Simulation summary

orthorhombic ordered Ta0.5Nb0.5N (Pmma, #51) by PET-OMat-S (machine-learned potential) => formation energy -1.09 eV atom⁻¹